Calculated properties

C$_{13}$H$_{13}$F$_{2}$IN$_{2}$ (P-1, triclinic) by r2SCAN+rVV10 => electron effective mass at 2° from [01−1] 1.7 mₑ, electron effective mass at 9° from [011] 25 mₑ
BaPd(PO4)2 (C2/m) by DFT-r2SCAN => electron effective mass along the b axis 0.87 mₑ, electron effective mass at 2° from [10−1] 3.0 mₑ, electron effective mass at 3° from [101] 17 mₑ
BaZrPd$_{2}$Sb$_{2}$ (P-3m1, trigonal) by r2SCAN+rVV10 => ΔE$_{f}$ -1.0 eV per atom
alpha-NaNH2 (Fddd) by DFT-r2SCAN => calculated density 1.44 g cm⁻³; vs observed: density 1.4 g/cm³